Computed values

HSE06 ΔSCF on r2SCAN+rVV10 geometries run on amorphous SiO2 with 2.1 OSiMe3 and 2.1 OH per nm², O atom (in O4Ru; bonded to Ru; one of 2 alike) of reacted RuO4 (turned into CH3O4Ru (with CH3 from the slab, on Si)), surface concentration Γ = 0.69 nm⁻² (remark: not checked against measurements; one small patch, and a learned potential made the glass; the surface is metastable, as it has a lower form; other products may be lower) finished: O 1s binding energy shift relative to O bonded to Ru in gas-phase RuO₄ = -2.73 eV
r2SCAN+rVV10 run on wurtzite AlN with 12.5% Mg and 12.5% Ti on the cation sublattice, fully relaxed, single Al₃₆Mg₆Ti₆N₄₈ SQS (remark: this method missed its lab check) finished: squared thickness-mode coupling factor k_t² = 12.2 %